Task: estimate the r²SCAN result for a (110) film of Au8Sb (approx. thickness 13 Å, Ag instead of the outermost Au).
Answer: work function 4.29 eV

Task: estimate the HSE result for a (001) film of AuBiTe (≈10-Å-thick layer with the outermost Bi substituted by As, indices in the ordered crystal's lattice basis) (remark: doubtful: this k-mesh is coarse for a metal).
Answer: work function 4.75 eV

Q: What does GGA-PBEsol give for a (001) film of Sc5Si2Te2 (roughly 11 angstroms thick, using the ordered phase's crystallographic axes)?
A: The work function is 2.94 eV.

Task: estimate the mBEEF result for the (010) surface of La2IrPd [Amm2] (3.9 Å film).
Answer: work function 2.28 eV

Q: What does r²SCAN give for the (001) Fe3Co2Ni7 surface [C2] (18.1-Å-thick slab)?
A: The work function is 5.07 eV.

Q: What does HSE give for a (110) film of V3W6Cr2 (roughly 8 angstroms thick, using the ordered phase's crystallographic axes)?
A: The work function is 4.72 eV.

Q: What does HSE give for the (100) surface of MgVGe [P4/nmm] (3.8 Å film)?
A: The work function is 4.09 eV.

Task: estimate the MS-PBEl result for a (110) film of TiRu2Ni3Al4 (roughly 8 angstroms thick).
Answer: work function 4.55 eV

Task: estimate the SG4 result for the (11-20) VWTaC3 surface [P3m1] (7.6-Å-thick slab).
Answer: work function 4.18 eV

Task: estimate the r²SCAN result for the (110) Ti2TaFe surface [P4/mmm] (10.5-Å-thick slab).
Answer: work function 4.36 eV

Q: What does DFT-LDA give for a sheet of Pd5BiSe2 [I4/mmm] (1L)?
A: The work function is 4.93 eV.

Task: estimate the rev-vdW-DF2 result for the (11-20) surface of BaCaAs2 [P-6m2] (7.1 Å film) (remark: doubtful: the cells may differ in a second way, such as a distortion that only some of them made, so their differences needn't come from the stated change).
Answer: work function 2.91 eV

Q: What does r²SCAN give for the (100) VPd7 surface [I4/mmm] (3.9-Å-thick slab)?
A: The work function is 4.85 eV.

Task: estimate the GGA-PBEsol result for a neutral Sb vacancy (site 3 of 3) in a sheet of BiSbSeTe2 (30-atom cell) (remark: doubtful: the cell, or its vacuum, may be too small for this result).
Answer: work function 5.17 eV

Q: What does HSE give for the (100) CoPtPdNi surface [I-4m2] (7.5-Å-thick slab)?
A: The work function is 4.66 eV.

Q: What does DFT-LDA give for the (110) Ti2FeIn surface [P4/mmm] (6.1-Å-thick slab)?
A: The work function is 4.47 eV.

Q: What does r²SCAN give for the (110) Sc3ZnN surface [Cmcm] (6.3-Å-thick slab)?
A: The work function is 2.79 eV.

Q: What does GGA-PBEsol give for iodine on the selenium site in a sheet of ZrSeTe (1 in every 12 substituted) (remark: doubtful: the k-points may have missed a band edge, or a crossing of bands)?
A: The work function is 4.71 eV.

Task: estimate the HSE result for the (110) surface of RhCo4Ga5 [P4/mmm] (4.1 Å film) (remark: doubtful).
Answer: work function 4.59 eV

Task: estimate the SOGGA result for the (100) Ti2Pd2In surface [P4/mbm] (3.7-Å-thick slab).
Answer: work function 4.01 eV

Task: estimate the r2SCAN+SOC result for the (10-10) Hf3PtCu2Zn3 surface [P-62m] (17.7-Å-thick slab).
Answer: work function 3.91 eV

Q: What does r²SCAN give for the (110) Ru3CoNiAl5 surface [P4mm] (8.3-Å-thick slab)?
A: The work function is 4.78 eV.

Task: estimate the OFR2 result for the (110) Ti5Se4 surface [I4/m] (20.3-Å-thick slab).
Answer: work function 3.51 eV

Q: What does HSE give for the (11-20) Ba2Pt6AlP surface [R-3m] (13.1-Å-thick slab)?
A: The work function is 4.26 eV.